1. C$_{2}$H$_{2}$* dissociating to CHC* + H* on Al/Cu-terminated θ-CuAl$_{2}$(101): optB88-vdW//rev-vdW-DF2 (remark: the same calculation in rev-vdW-DF2 missed its lab check) E$_{a}$ from the adsorbed reactant 1.80 eV, saddle-point energy with respect to the gaseous reactant -0.23 eV
2. amorphous Ga-Zn mixed oxide with a molar Ga-to-Zn ratio of 1:1, O atom (bonded to 2 Ga and 1 Zn at 1.83 to 1.91 Å), defect-free, quenched sample 7: HSE06 on r²SCAN geometries (remark: such values missed their lab check; a learned potential made the glass) ¹⁷O quadrupole coupling constant (C_Q) 6.10 MHz
3. B-tantalum(V) oxide, Pt$_{\mathrm{Ta}}$: DD-RSH-CAM distance between Pt and its nearest neighbor O in the -4 charge state 1.95 angstrom, platinum displacement from the lattice site in the -4 charge state 1.01 angstrom, distance between Pt and its nearest neighbor O in the -5 charge state 1.94 angstrom, platinum displacement from the lattice site in the -5 charge state 1.20 angstrom
4. gas-phase dissociative ionization e⁻ + MnCp(CO)(NCMe) → Mn(CO)(NCMe) + Cp⁺ + 2 e⁻, NCMe: acetonitrile: r²SCAN-D4//ωB97X-D3(BJ) (remark: not checked against measurements; a ground state's spin is unsure) thermochemical threshold at 0 K 11.31 eV
5. V_Ga near the interface of pseudomorphic Al$_{0.5}$Ga$_{0.5}$N on GaN(0001), 1.0 Å into the GaN from interface 1, the Ga face, (0001), of GaN against Al0.5Ga0.5N, at a site bonded to 4 N: DFT-r2SCAN (remark: one site in one model; the defect moves or rebonds away from this site; includes a wider rearrangement of the stack; the same calculation in HSE06 missed its lab check) defect transition level (+3/0) above E$_{V}$ of GaN 0.06 eV
6. monoclinic hafnium dioxide, Ba$_{\mathrm{Hf}}$–V$_{\mathrm{O}}$, charge -3, spin 1/2, on the O site with 3 Hf at a mean 2.08 Å, about C1 symmetry: r²SCAN on HSE06 geometries total net spin on barium atoms 0.02 electrons, total net spin on hafnium atoms 0.65 electrons, total net spin on oxygen atoms 0.33 electrons
7. aluminium nitride, Mn$_{\mathrm{Al}}$, charge 0, spin 2, about C3v symmetry, nucleus: Al with 4 N at 1.86 to 1.90 Å, 3.13 Å from the atom with the most spin, mean of 6 alike: r²SCAN on HSE06 geometries (remark: the isotropic part lacks core polarization) isotropic ²⁷Al HFCC 5.04 MHz, ²⁷Al dipolar hyperfine coupling b (A$_{∥}$ = a$_{iso}$ + 2b) 0.67 MHz
8. a Ga dangling bond (backed by three As) near the interface of Al2O3 on In0.5Ga0.5As(110), 1.2 Å into the In0.5Ga0.5As from interface 1, the upper (110) face of In0.5Ga0.5As against Al2O3, total charge 0, reaction: Ga• + NH3 → Ga-NH2 + H: DFT-r2SCAN (remark: one path at one site in one model; the released atom ends up bonded, not free; not checked against measurements) relative energy of the initial state (zero: separated neutral dangling bond and NH$_{3}$ gas molecule) -0.05 eV, TS energy referenced to the separated reactants, neutral dangling bond and gas-phase NH$_{3}$ 0.99 eV
9. reaction Ti(N(CH3)2)3(Cp)* → Ti(N(CH3)2)2(Cp)* + N(CH3)2* on Si-terminated C54-TiSi2(111) precovered with 13.2 H per nm², 1.82 nm² cell: harmonic transition-state theory on rev-vdW-DF2 (remark: this method missed its lab check on clean surfaces' barriers; the surface itself rearranges; counts from the reactant's rearranged layer; the top may be too high, as its layer is in a higher form than the reactant's; the search may have missed a lower arrangement of the layer; may include a further rebuilding of the surface; may be too fast, as any rise to the separated fragments isn't counted) log10(s$_{r}$) at 300 °C, with s$_{r}$ the reactive sticking coefficient without blocking by the layer -10.4
10. amorphous In-Ga mixed oxide with a molar In-to-Ga ratio of 1:1, O atom (bonded to 1 In and 2 Ga; 2.72 Å from the defect) at an O vacancy holding one H (charge -1; as H on metal; the missing O was bonded to 1 In and 2 Ga; nearest metals Ga at 1.6 Å, Ga at 1.6 Å, In at 2.3 Å, In at 3.4 Å and Ga at 3.6 Å): HSE06 on r²SCAN geometries (remark: such values missed their lab check; a learned potential made the glass; metals trap two of the electrons, and in HSE06 such forms are almost never as stable as charge +1) ¹⁷O quadrupole coupling constant (C_Q) 6.38 MHz
11. reaction of [MoO$_{2}$(C$_{6}$H$_{4}$O$_{2}$)(OH)(H$_{2}$O)]⁻ with C$_{6}$H$_{6}$O$_{2}$ in water to give [MoO$_{2}$(C$_{6}$H$_{4}$O$_{2}$)(C$_{6}$H$_{5}$O$_{2}$)(H$_{2}$O)]⁻ and H$_{2}$O, ligand, in any protonation state: catecholate: ωB97M-V/SMD//B3LYP-D4 with no outer waters (remark: not checked against measurements, and ωB97M-V/SMD's mean absolute error on binding constants is 9.3 log units) log K value for the reaction at 25 °C -0.1, standard free energy of reaction (ΔG°_r, 25 °C) 0.7 kJ/mol
12. diffusion of carbon in bulk ruthenium: RPBE+D4 (remark: the same calculation in r2SCAN missed its lab check) E$_{a}$ (diffusion, incl. any defect formation) 1.50 eV
13. zirconium(III) nitride [#225], vacancy-mediated Ca diffusion, on Zr's site, paired with a vacancy of Zr: RPBE on r²SCAN geometries (remark: not checked against measurements) solute–vacancy binding energy (positive = attractive) 0.03 eV
14. bare rutile GeO2(110), ordered monolayer of the phosphonic acid C8H19O3P (R-PO(OH)2 → RPO3H* + H*, R = octyl, H* on a surface anion), 4.2 molecules per nm², 3 per cell: rev-vdW-DF2 (remark: sensitive to the slab's thickness; not every molecule is bonded to the surface; a proton has passed between the heads, so the equation gives their average form) tail gauche bond count 0 per cell, average number of bonds formed with the substrate 1.33 per molecule, average adsorbate–substrate bond length d(O–Ge) 1.94 angstrom
15. planar-constrained hexagonal h-AlN with 25% of the cations replaced by Be and 25% by Ti, stress-free, one quasi-random Al24Be12Ti12N48 cell: HSE06 on r²SCAN+rVV10 geometries (remark: not checked against measurements) energy referenced to the wurtzite polymorph 106.1 meV per formula unit
16. wurtzite CdS (P63mc) with Al on 6.25% of the Cd sites (1.2×10²¹ cm⁻³), periodic array of neutral dopants, at the undoped r2SCAN+rVV10 lattice, no spin-orbit coupling: DFT-r2SCAN (remark: the same calculation in HSE06 missed its lab check) ΔE$_{BM}$ (pristine host, rigid-band model, equal electron density) 1.576 eV, Drude effective mass of the dopant-free host with as many conduction electrons, modelled with rigid bands 0.508 m_0, unscreened plasma energy E$_{p}$ for an equal density of conduction electrons in the frozen band structure of the undoped crystal 1.84 eV
17. aluminium [#225], pair of substitutional Ti and P atoms on the Al sublattice, 108-site supercell, 4.18 Å apart, on lattice sites 3.99 Å apart, sharing 4 host neighbours: RPBE on rescaled r²SCAN geometries (remark: the same calculation in r2SCAN missed its lab check on indium's pairs in Cu and Ag) pair binding energy (positive when binding is favorable) 0.122 eV
18. non-crystalline InGaZnO$_{4}$ with OH, in reconstructed form, recoil ejection of Ga(OH) from the surface, kick along the outward normal to the group Ga(OH) as a whole, which has 3 Ga-O bonds to the surface and whose Ga lies 2.48 Å below the highest atom, 1.16 nm² cell at 0 K, one trajectory after a recoil of 16.61 eV, the departing fragment being the kicked atoms with any ligands that hung on them, less any that have broken away: r²SCAN molecular dynamics (remark: may be off, as the trajectory didn't conserve energy well; a learned potential made the glass) kinetic energy associated with the fragment's normal velocity at 82.23 fs 3.78 eV, kinetic energy associated with the fragment's normal velocity at 100.23 fs 2.92 eV, kinetic energy associated with the fragment's normal velocity at 121.23 fs 2.52 eV, kinetic energy associated with the fragment's normal velocity at 143.43 fs 1.71 eV, kinetic energy associated with the fragment's normal velocity at 172.35 fs 1.01 eV, kinetic energy associated with the fragment's normal velocity at 205.35 fs 0.66 eV
19. reaction Al(N(CH3)2)2(CH3O)* → Al(N(CH3)2)2* + CH3O* on Al-terminated D023-ZrAl3(110): harmonic transition-state theory on optB88-vdW//rev-vdW-DF2 (remark: the same calculation in rev-vdW-DF2 missed its lab check on barriers) 200 °C forward rate constant, log10(k/s⁻¹) 5.7, 300 °C forward rate constant, log10(k/s⁻¹) 7.1, 400 °C forward rate constant, log10(k/s⁻¹) 8.1, log10 of the backward rate constant in site⁻¹ s⁻¹ at 300 °C and unit coverages 7.3, log₁₀ of the surface reaction probability per collision from the gas phase at 300 °C 0.0
20. corundum (aluminium oxide), Hf$_{\mathrm{Al}}$–Si$_{\mathrm{Al}}$, charge 0, C3 symmetry, atom: the defect's Si, with 3 O as neighbours: DFT-r2SCAN maximum eigenvalue of the atom's 3×3 on-site Hessian block (all other atoms frozen) 30.3 eV/Å², intermediate principal value of the onsite force-constant tensor Φ$_{ii}$ (all other atoms clamped) 29.2 eV/Å², lowest eigenvalue of the single-atom Hessian (all other atoms frozen) 29.2 eV/Å²
21. molybdenum monocarbide [#187], Mg$_{\mathrm{i}}$ diffusion: PBEsol on r²SCAN geometries (remark: not checked against measurements) migration barrier within the (001) plane 1.26 eV, E$_{m}$ (3D), upper bound 3.77 eV, highest saddle-point energy along the Mg diffusion path relative to bulk Mg 9.40 eV
22. amorphous In-Zn mixed oxide with a molar In-to-Zn ratio of 1:5, Zn atom (bonded to 4 O; 3.86 Å from the defect) at an O vacancy (charge +2; the missing O was bonded to 4 Zn; nearest metals Zn at 1.9 Å, Zn at 2.0 Å, Zn at 2.1 Å, Zn at 2.9 Å and Zn at 3.3 Å): DFT-r2SCAN (remark: not checked against measurements; a learned potential made the glass; without the cell's charged background, about 0.2 eV higher per unit of positive charge; with the core hole its sign may differ) Zn 1s binding energy shift without final-state effects, relative to the Zn average in the defect-free film 0.14 eV, Zn 1s binding energy shift in the initial-state approximation, relative to the same atom without the defect 0.31 eV
23. a shorted capacitor of polar (Pca21) HfO2 (001) between Hf-ended HfN(111) electrodes, 8 cation planes thick, rock-salt HfN strained to fit the film, abrupt single-domain model, polarization counted from cubic fluorite: r²SCAN+rVV10 (remark: not checked against measurements) min. principal electrode strain for lattice matching to the film (tensile > 0) -5.8 %, highest eigenvalue of the in-plane strain tensor of the electrode matched to the film (tension positive) -5.5 %
24. α-cristobalite SiO$_{2}$(101) surface with 4.9 single silanol groups per nm², those unreacted O-H bonds that were held in place (3 per cell) around the step O-SiMe3* + Sn(NMe2)4 → O-Sn(NMe2)3* + SiMe3(NMe2) (earlier: SiMe3(NMe2) binds at O-H and loses NMe2 as HNMe2), 1.6 nm² cell: finite-field PBEsol (remark: not checked against measurements; each bond is taken as a local mode) total IR intensity of their stretching modes before the reaction step (electric field normal to the surface) 13 km/mol